{"formula": "germanium (Ge)", "case": "complex of a substitutional S impurity and a substitutional Bi impurity (SGe–BiGe), at the measured lattice, charge 0, spin 1/2, about Cs symmetry, nucleus: Ge with 4 Ge at 2.45 Å, 6.22 Å from the atom with the most spin", "xc": "DD-PBE0 on HSE06 geometries", "remark": "this charge is never the stable one; sensitive to the k-mesh", "net spin on the atom (in its Voronoi cell) [electrons]": 0.008}